Simulation summary

We ran r²SCAN+rVV10 on In2C3N6 in C2/m, #12 and found that its ΔE_f is -0.05 eV/atom.
When WTi2O7 in C2/m, #12 is calculated with r2SCAN, the ΔE_f is -2.85 eV/atom.
When Mo3HSF23 in P42mc, #105 is calculated with optB86b-vdW, the ΔE_f is -2.31 eV/atom.
We ran r²SCAN+rVV10 on RhAsSe in R-3, #148 and found that its ΔE_f is -0.63 eV/atom.